Calculated properties

LC-ωPBE-D3(BJ)/SMD//B3LYP-D4 with no outer waters gives the aqueous equilibrium [Ga(H2O)6]³⁺ + C2H2N3⁻ ⇌ [Ga(C2H3N3)(OH)(H2O)4]²⁺ + H2O (ligand, in any protonation state: 1,2,3-triazole) (remark: the same calculation in ωB97M-V/SMD missed its lab check; the method's mean absolute error on like measurements is 8.8 log units) a log K for binding at 25 °C of 19.6.
PBE0-D3(BJ)/SMD//B3LYP-D4 with 12 explicit outer waters gives the formation of [Al(NCS)(H2O)5]²⁺ from [Al(H2O)6]³⁺ and NCS⁻ in aqueous solution with release of H2O (ligand, in any protonation state: thiocyanate) (remark: the same calculation in ωB97M-V/SMD missed its lab check; the method's mean absolute error on like measurements is 2.2 log units) a log K for binding at 25 °C of 1.2.